DFT results

With r²SCAN+rVV10, we obtain for RbTlRe2O8 [I-4] a net magnetic moment μ of 0.00 Bohr magnetons per atom.